{"formula": "hydroxylated monoclinic HfO2(001), with 7.6 bridging OH per nm²", "case": "etch step *Hf + *OH + HI(g) → *Hf-I + H2O(g) (HI turning OH into H2O), 1.06 nm² cell", "xc": "ωB97M-V//r²SCAN+rVV10", "remark": "not checked against measurements", "adsorption energy before reaction (negative if bound) [eV]": -0.50, "reaction energy (from the separated reactants to the separated products) [eV]": 0.28, "reaction energy (from the separated reactants to the adsorbed products, before desorption) [eV]": -0.98, "desorption energy of the gaseous product [eV]": 1.27}
{"formula": "the gas-phase dissociative ionization e⁻ + HfCpH → HfH + Cp⁺ + 2 e⁻", "xc": "ωB97M-V//ωB97X-D3(BJ)", "remark": "not checked against measurements; a ground state's spin is unsure; spin-contaminated; a structure keeps a stray imaginary mode", "thermochemical threshold energy at 0 K [eV]": 12.86}
{"formula": "amorphous WO₃ (a proxy for native W oxide) versus amorphous HfO₂ at OH surface densities of 4.1 and 6.7 nm⁻² respectively", "case": "initial uptake of MoO2Cl2 with no inhibitor, precursor pressure at the surface 10 Pa", "xc": "transition-state theory on HSE06-D3(BJ)//r²SCAN+rVV10 (no better than guessing on published processes)", "remark": "r2SCAN+rVV10 missed its lab check on sticking probabilities; first steps on ideal surfaces, not a film's selectivity; one patch of a glass that a learned potential made; the limits are for a further step that takes 1 s or no time; this approach missed its lab check on selectivity; uptake on oxidised W may be too low", "lower limit of log10 of the uptake rate on oxidised W over that on HfO2 (250 °C)": -1.9, "lower limit of log10 of the uptake rate on oxidised W over that on HfO2 (400 °C)": -2.6, "lower limit of log10 of the uptake rate on oxidised W over that on HfO2 (550 °C)": -2.9, "upper limit of log10 of the uptake rate on oxidised W over that on HfO2 (250 °C)": -0.1, "upper limit of log10 of the uptake rate on oxidised W over that on HfO2 (400 °C)": -0.7, "upper limit of log10 of the uptake rate on oxidised W over that on HfO2 (550 °C)": -1.3}
{"formula": "monoclinic O₂Zr", "case": "K-for-Zr substitution (K_{Zr})", "xc": "r²SCAN with HSE06 band edges + a polaron self-interaction correction", "remark": "a charge may not be stable; such peaks were too low in GaN", "emission peak if radiative (electron capture at charge -2) [eV]": 2.20}
{"formula": "Sc-doped antipolar orthorhombic Pbca ZrO₂ with 6.25% Sc on the cation sites and 1.56% charge-compensating O vacancies on the O sites", "case": "in-plane lattice fixed to the polar phase's (111) plane at +3% biaxial strain, most stable orientation of this phase, one Zr₃₀Sc₂O₆₃ special quasirandom structure", "xc": "r2SCAN meta-GGA", "remark": "not checked against measurements; the polar phase is strongly distorted", "energy relative to the polar Pca21 film [meV per formula unit]": 12.4}
{"formula": "alpha-Al₂O₃", "sg": "R3̄c", "case": "F–vacancy complex (F_{O}–V_{Al}), charge -1, spin 1/2, about C1 symmetry, nucleus: Al with 6 O at 1.83 to 1.99 Å, 1.93 Å from the atom with the most spin", "xc": "DD-PBE0 on HSE06 geometries", "quadrupole coupling eQVzz/h of ²⁷Al [MHz]": 3.14, "net spin on the atom (in its Voronoi cell) [electrons]": -0.007}
{"formula": "Al(N(CH3)2)Cp adsorbed on Al/Rh-terminated RhAl(110)", "xc": "rev-vdW-DF2", "remark": "this method missed its lab check", "formation energy (against Al(s), CH4(g), NH3(g) and H2(g)) [eV]": 5.01}
{"formula": "excess La atom in non-crystalline Si₃N₄", "case": "net charge +1, mean of the cells", "xc": "r2SCAN meta-GGA", "remark": "a learned potential made the glass; the guest binds to a flaw of the glass in some cells", "Bader charge of La (at the start of migration) [e]": 2.07, "net spin moment (at the start of migration) [μB]": 0, "distance from La to its nearest atom (at the start of migration) [Å]": 2.42, "strain energy of the glass (at the start of migration) [eV]": 5.60}
{"formula": "amorphous SiO₂ with 4.1 OH groups/nm²", "case": "C atom (in C12H31MoN4; bonded to N and 3 C; one of 2 alike) of reacted Mo(NtBu)2(NMe2)2 (turned into C12H31MoN4 (with H from the slab, on O)), 0.34 nm⁻² coverage", "xc": "r²SCAN+rVV10", "remark": "one small patch, and a learned potential made the glass; the surface is metastable, as it has a lower form; other products may be lower", "bond length C-N [Å]": 1.46, "bond length C-C [Å]": 1.53, "height above the adsorbate-free surface's top heavy atom [Å]": 2.7}
{"formula": "wurtzite-type AlN with calcium substituted on 8.33% and hafnium on 8.33% of the cation sites", "case": "(0001) film, εxx = εyy = +1%, single SQS cell (Al₄₀Ca₄Hf₄N₄₈)", "xc": "r2SCAN meta-GGA", "remark": "the same calculation in r2SCAN+rVV10 missed its lab check", "electromechanical coupling kt² [%]": 12.1}
{"formula": "cubic Y2O3", "sg": "Ia-3", "case": "Mn on Y's site, on the 8a site with 6 O neighbours at a mean 2.28 Å, in the growth that favours it most, with chemical potentials relative to the elements of -0.56 eV for Mn and -4.59 eV for Y", "xc": "r²SCAN with HSE06 band edges", "remark": "the defect may not keep this charge in a larger cell; not checked against measurements", "formation energy with Fermi level at valence band top (charge +2) [eV]": -0.88}
{"formula": "(110)-cut slab of B1-MgO (Fm-3m) with 10 cationic layers and vacuum on both sides", "case": "double-sided adsorption, 2 HCl per side per (2×2) cell of 50 Å²", "xc": "LDA on r²SCAN+rVV10 geometries", "remark": "not checked against measurements", "surface energy (mean of both faces, relative to the crystal and free HCl at 0 K) [J/m2]": 0.52, "energy relative to the bulk rock salt (Fm-3m) phase and free HCl at 0 K [meV per cation]": 80.4, "energy change from the bare film (per HCl taken up, negative if favorable) [eV]": -3.142}
{"formula": "interstitial O at the asymmetric 70° grain boundary (10 -6 -4 1)/(8 -6 -2 -9) in hcp Ru", "case": "site ranked 1 of 137 from the most stable by a learned potential, 0.99 solute atoms per nm²", "xc": "r²SCAN + Landauer transport", "remark": "this method missed its lab check on pure metals' clean boundaries", "specific resistance added to the clean boundary's [fΩ m²]": 0.020, "specific resistance [fΩ m²]": 0.780, "mean electron reflection probability (incident from the (10 -6 -4 1) grain) [%]": 52.3, "mean electron reflection probability (incident from the (8 -6 -2 -9) grain) [%]": 58.0, "Landauer conductance per area [×10¹⁵ S/m²]": 0.7075}
{"formula": "a-Si₃N₄ (4.3 NH₂/nm², 4.3 NH/nm²) vs. a-SiO₂ (4.1 OH/nm²)", "case": "initial uptake of MoCl5 with no inhibitor, precursor pressure at the surface 10 Pa", "xc": "transition-state theory on r²SCAN+rVV10 (no better than guessing on published processes)", "remark": "this method missed its lab check on sticking probabilities; first steps on ideal surfaces, not a film's selectivity; one patch of a glass that a learned potential made; the slab has a lower form; this approach missed its lab check on selectivity; uptake on Si3N4 may be too high; uptake on SiO2 may be too low", "log10 of the uptake rate on Si3N4 over that on SiO2 (250 °C)": 1.0, "log10 of the uptake rate on Si3N4 over that on SiO2 (400 °C)": 1.7, "log10 of the uptake rate on Si3N4 over that on SiO2 (550 °C)": 1.7}
{"formula": "scission of chemisorbed SiH into H and Si adatoms on Si-terminated TaSi₂(101̄2)", "xc": "optB88-vdW//rev-vdW-DF2", "remark": "the same calculation in rev-vdW-DF2 missed its lab check", "activation barrier from the adsorbed reactant [eV]": 0.54}
{"formula": "amorphous In-Ga-Zn-O (In:Ga:Zn = 2:1:1)", "case": "O atom (bonded to 2 In, 1 Ga and 1 Zn at 1.91 to 2.16 Å), defect-free, melt-quenched sample 4", "xc": "LAK on r²SCAN geometries", "remark": "such values missed their lab check; a learned potential made the glass", "quadrupole coupling C_Q of ¹⁷O [MHz]": 0.42}